First-principles data

1. Sc6Sn2N (P-3m1, no. 164): r2SCAN+rVV10 density of states within about 0.2 eV of the Fermi level 1.207 states/eV per atom
2. Li2HgSiSe4 (Aem2, no. 39): PET-OMAD-S (machine-learned potential) transverse speed of sound in a polycrystal 1.615 km/s, elastic Debye temperature 187.3 K
3. MgScSn6 (P4/mmm, no. 123): PET-OMat-S (machine-learned potential) (remark: without LO-TO splitting) highest zone-center phonon frequency 150 cm⁻¹
4. ilmenite-type LiNbO3, +1.5% uniaxial strain parallel to [1-100]: QSGW theoretical band gap 6.93 eV [experiment: LiNbO3 (R3c): optical gap = 3.72 eV (single crystal, undoped)]